According to G0W0@ωB97X-D3(BJ)//ωB97X-D3(BJ), gaseous CuBr (name: copper monobromide) (remark: not checked against measurements) has an ionisation energy of occupied level 1, counted from the highest, degenerate levels grouped of 9.5 eV, an ionisation energy of occupied level 2, counted from the highest, degenerate levels grouped of 10.1 eV, an ionisation energy of occupied level 3, counted from the highest, degenerate levels grouped of 11.2 eV, an ionisation energy of occupied level 4, counted from the highest, degenerate levels grouped of 11.6 eV, an ionisation energy of occupied level 5, counted from the highest, degenerate levels grouped of 12.0 eV and an ionisation energy of occupied level 6, counted from the highest, degenerate levels grouped of 22.6 eV. According to r2SCAN meta-GGA, an O atom (neighbours Zn at 1.89 Å (which has 4 O), Zn at 1.91 Å (4 O), In at 2.13 Å (6 O)) in amorphous 1:1:2 indium-gallium-zinc oxide (sample 8, generated by quenching, no defect introduced) (remark: not checked against measurements; a learned potential made the glass) has an O 1s binding energy shift in the initial-state approximation, relative to the O mean in the pristine film of -0.56 eV. At the PBEsol ΔSCF on r²SCAN geometries level, an added O atom (bonded to 5 W at 1.93 to 2.31 Å; 2.5 Å into the electrode from the electrode's outer plane) at interstitial O (2.5 Å into the electrode from the electrode's outer plane) in a stack of m-HfO₂(010) between W(110) electrodes (remark: atoms' shifts narrowly missed their lab check; one small model of the interface; the shift's zero is unsure by a few tenths of an eV; includes this model's interface dipole) shows an O 1s core-level binding-energy shift ΔE_B from the mean peak position 3 to 5.5 Å from the metal in monoclinic HfO₂(010) with the defect absent of 1.45 eV, an O 1s core-level shift in the initial-state approximation, referenced to the average over sites 3–5.5 Å from the metal in defect-free m-HfO₂(010) of 2.15 eV and a core-hole screening contribution to the O 1s BE shift, referenced to the average over sites 3–5.5 Å from the metal in defect-free m-HfO₂(010) of -0.70 eV. According to CCSD(T)//ωB97X-D3(BJ), the silylation channel of the gas-phase W(CH₃)₆ + SiH₄ reaction leading to W(SiH₃)(CH₃)₅ + CH₄ (remark: not checked against measurements) has a ΔH_rxn at 298 K of -55.2 kJ/mol. At the RPBE on r²SCAN geometries level, hafnium diffusion by exchange with a vacancy in TiB₂ (P6/mmm) (substitutional on the Ti site, paired with V_Ti) (remark: not checked against measurements; may not be converged with the cell's size) shows a vacancy–solute binding energy, positive for attraction of 0.04 eV. At the r²SCAN+rVV10 on rev-vdW-DF2 geometries level, an ordered monolayer of the silanetriol C8H20O3Si (O-H* + R-Si(OH)3 → O-Si(OH)2R* + H2O, R = octyl) on hydroxylated α-Al₂O₃(1-102) (terminal OH: 4.1 per nm², bridging OH: 4.1 per nm²) (4.11 molecules/nm², 1 per cell) (remark: this kind of calculation missed its lab check; such changes were mostly too negative; the silanes aren't cross-linked; protons moved, so the layer isn't quite the equation's product) shows a work function shift relative to the uncoated surface, from the vacuum potential step in the absence of band bending of 0.98 eV. According to r²SCAN+rVV10, α-quartz SiO2(10-10) with 7.6 vicinal silanols per nm², after adsorbing 3.1 HF per nm² (cell area 1.31 nm²) has a ⟨q_Bader⟩, added F, CN_Si = 1 of -0.87 e and a d(F-Si), mean for added F bonded to 1 Si of 1.583 Å. At the r2SCAN meta-GGA level, an O atom (bonded to 3 Ga and 1 Zn; 3.34 Å from the defect) at an O vacancy holding one H (charge +1; as H on metal; the missing O was bonded to 3 Ga; nearest metals Ga at 1.8 Å, Ga at 1.8 Å, Ga at 2.0 Å, Zn at 2.9 Å and Ga at 3.0 Å) in a-Ga-Zn-O (cation ratio Ga:Zn = 5:1) (remark: not checked against measurements; a learned potential made the glass; without the cell's charged background, about 0.2 eV higher per unit of positive charge; with the core hole its sign may differ) shows an O 1s binding energy shift in the initial-state approximation, relative to the O mean in the pristine film of -0.05 eV and a change in the atom's initial-state O 1s binding energy on introducing the defect of 0.11 eV. According to r2SCAN meta-GGA, copper at the symmetric [1-10] tilt boundary Σ3 (112) of fcc rhodium (substitutional at Rh site, 2.83 solute atoms/nm²) has a nearest-neighbour Cu–Rh spacing (minimum) of 2.57 Å, a Bader charge of the Cu solute of 0.22 e and a GB expansion along the plane normal, referenced to the clean GB of -0.05 Å. According to harmonic transition-state theory on r²SCAN+rVV10//rev-vdW-DF2, the reaction chd* → cyclo[CH2CHCHCHCHCH]* + H* on Ru(0001) precovered with 1.3 PhEt per nm² (1.59 nm² cell, PhEt: ethylbenzene, chd: 1,3-cyclohexadiene) (remark: the same calculation in rev-vdW-DF2 missed its lab check on clean surfaces' barriers; may be too fast, as any rise to the separated fragments isn't counted) has a log10(k_1/s⁻¹), forward step, T = 200 °C of 13.0, a log10(k_1/s⁻¹), forward step, T = 300 °C of 13.1 and a log10(k_1/s⁻¹), forward step, T = 400 °C of 13.1. According to r²SCAN+rVV10//rev-vdW-DF2, the reaction AlH3Cl* → AlH2Cl* + H* on Al-terminated Ni2Al3(10-11) (remark: the same calculation in rev-vdW-DF2 missed its lab check) has an activation energy from the adsorbed reactant of 0.56 eV. According to r²SCAN molecular dynamics, the recoil ejection of Cl from the surface of hydroxylated monoclinic HfO2(001), with 7.6 bridging OH per nm², then modified (added HCl: 5.7 per nm²) (kick along the outward normal to the Cl atom, which has no covalent bonds to the surface and is outermost, 1.06 nm² cell at 0 K, one trajectory after a recoil of 5.597 eV) has an instantaneous E_k of Cl in the surface-normal direction at 10.3 fs of 5.10 eV, an instantaneous E_k of Cl in the surface-normal direction at 19.3 fs of 4.40 eV, an instantaneous E_k of Cl in the surface-normal direction at 29.8 fs of 3.69 eV, an instantaneous E_k of Cl in the surface-normal direction at 41.8 fs of 3.08 eV and an instantaneous E_k of Cl in the surface-normal direction at 55.3 fs of 2.63 eV. According to ωB97M-V//ωB97X-D3(BJ), the gas-phase dissociation Pt(MeCp)HMe2⁺ (rearranged) → Pt(MeCp)HMe⁺ + CH3 (remark: not checked against measurements) has a ΔE of dissociation at 0 K of 2.16 eV. At the rev-vdW-DF2 level, an ordered monolayer of the phosphonic acid C4H11O3P (R-PO(OH)2 → RPO3H* + H*, R = butyl, H* on a surface anion) on bare monoclinic ZrO2(001) (2.48 molecules per nm², 2 per cell) (remark: this kind of calculation missed its lab check; such tilts were far too large; protons moved, so the layer isn't quite the equation's product; includes a rearrangement of the surface) shows a mean tilt angle θ of the tails relative to the surface normal of 65.5 deg. At the r2SCAN meta-GGA level, C on N's site next to a vacancy of O in Si2N2O (Cmc21) (in its lowest form at each charge) (remark: the supercell may bias an open shell's anisotropy; not checked against measurements) shows an algebraically smallest eigenvalue of P_ij, the elastic dipole tensor, in the 0 charge state (positive if the crystal expands) of -14.5 eV, a median of the three elastic dipole tensor eigenvalues for the defect with charge 0 (positive when the crystal tends to expand) of -1.2 eV and an elastic dipole tensor, max. principal value (q = 0, > 0 for expansion) of 3.5 eV. At the HSE06 hybrid DFT level, S on C's site near the interface of SiO2 on the polar faces of 4H-SiC (1.2 Å into the 4H-SiC from interface 1, the Si face, (0001), of 4H-SiC against SiO2, at a site bonded to 4 Si) (remark: one site in one model; a metastable level; this method missed its lab check) shows an E_t − E_v (+2/+1), 4H-SiC of 2.56 eV, a (+2/+1) level below E_C of 4H-SiC of 0.57 eV, a +2/+1 CTL referenced to the VBM of amorphous SiO₂ of 4.73 eV, an E_C − E_t (+2/+1, a-SiO₂) of 2.74 eV, an E_t − E_v (+1/0), 4H-SiC of 2.55 eV and a (+1/0) level below E_C of 4H-SiC of 0.58 eV. At the LDA + Kubo-Greenwood on PBEsol geometries level, randomly distributed Mo_Zr substitutional defects in ZrN (Fm-3m) (concentration 24% on the zirconium sublattice, 12.0 per 100 sites overall, frozen ions, orientationally averaged) shows an electrical resistivity in the T → 0 limit of 197 uOhm cm and a residual electrical resistivity normalized by defect concentration of 16 μΩ cm per % of sites. At the rev-vdW-DF2 level, Ru/Si-terminated CsCl-type RuSi(110) precovered with 6.2 C per nm², with SiN(CH₃)₂ adsorbed (A = 0.97 nm²) (remark: this method missed its lab check on clean surfaces; the surface itself rearranges; the layer rearranges into a higher form than its reference, and a lower one may exist; an adsorbed state may be short-lived; may include a further rebuilding of the surface) shows a formation energy referenced to gas-phase CH₄, NH₃, SiH₄ and H₂ of 1.20 eV and a change in adsorbate binding energy from the clean surface (positive = weakened, negative = strengthened) of 0.86 eV. According to r²SCAN+rVV10 + transition-state theory with a kT/h prefactor, an O vacancy near the interface of amorphous SiO₂ on monolayer MoS₂ (4.5 Å into the amorphous SiO2 from interface 1, total charge 0, reaction: Si-Si + H2 → Si-H + H-Si) (remark: one path at one site in one model; may include a change elsewhere in the stack; not checked against measurements) has a log10(k_f/s⁻¹) with zero-point energy correction at 125 °C of -20.9, a log10(k_f/s⁻¹) with zero-point energy correction at 400 °C of -6.9, a log10 k_r (s⁻¹, ZPE-corrected, T = 125 °C) of -20.5 and a log10 k_r (s⁻¹, ZPE-corrected, T = 400 °C) of -6.6. According to RPBE//rev-vdW-DF2, the reaction NiCp(NO)* → Ni(Cp)* + NO* on Si-terminated NiSi2(111) precovered with 5.2 I per nm² (1.15 nm² cell) has a transition-state energy referenced to the vapor-phase reactant of 1.77 eV. According to r2SCAN meta-GGA, a nearest-neighbor V(Hf)–P(Si) pair in hafnon (HfSiO₄) (minimum-energy configuration at every charge state) (remark: not checked against measurements) has a relaxation volume in charge state -3 with the Fermi level at the valence band maximum of 7.9 Å3, a charge-state -3 relaxation volume, Fermi level pinned to the conduction band edge of -4.0 Å3, a slope of defect formation energy vs. (001) biaxial tensile strain, charge state -3, Fermi level at VBM of -139 meV/%, a strain sensitivity of the defect formation energy under [100] uniaxial tensile stress, signed minimum over orientations (q = -3, Fermi level at VBM) of -89 meV/% and a formation energy change per unit tensile strain under [100] uniaxial stress, highest value over orientations, q = -3, E_F at the valence band maximum of -43 meV/%. At the rev-vdW-DF2 level, the band of the O-H stretch of OH bonded to Ga and Mo (one mode per cell) at the reacting site after the step O-H* + MoO2Cl2 → O-MoO2Cl* + HCl on a-InGaZnO₄ surface at a coverage of 6.9 OH/nm² (simulation cell of 1.2 nm²) (remark: not checked against measurements; one small patch, and a learned potential made the glass; the product may have lower forms) shows an IR intensity per cell with the field normal to the surface of 7.2 km/mol. At the HSE06 on r²SCAN geometries level, an excess Mn atom dissolved in porous OSG (SiCOH) at two methyl groups per three Si (charge: +1, configurational average over supercells) (remark: not checked against measurements; the glass is a bond-switching model; a lower path may be missing) shows an effective migration barrier over 10 Å, measured from the lowest site of 0.67 eV. According to DFT (PBEsol), the band of the C-C stretch of CH bonded to two C and Ru (the lower in wavenumber of 2 such; one mode per cell) at the reacting site after the step RuCp2 → Ru(C5H5)* + C5H5* on clean Ta(110) surface (simulation cell of 1.2 nm²) (remark: such values missed their lab check in r2SCAN+rVV10; the product may have lower forms) has a harm. freq. of 1115 1/cm.